First-principles data

1. hexagonal CsMnH3 (P6_3/mmc): r2SCAN maximum local magnetic moment 3.56 μB, magnetization 0.00 T, energy change from FM to the most stable non-FM ordering -64 meV per magnetic atom
2. rhombohedral KCr(TeO3)2 (R3): r2SCAN+U maximum local magnetic moment 2.44 μB, magnetization 0.00 T, energy change from FM to the most stable non-FM ordering -2 meV per magnetic atom
3. Sr8TiSb (P4/nmm): r2SCAN maximum local magnetic moment 0.93 μB, unsigned degree of spin polarisation at EF 8 %
4. monoclinic Ni2Pt3 (C2/m): r2SCAN maximum local magnetic moment 0.97 μB, magnetization 0.51 T, unsigned degree of spin polarisation at EF 65 %, energy change from FM to the most stable non-FM ordering 54 meV per magnetic atom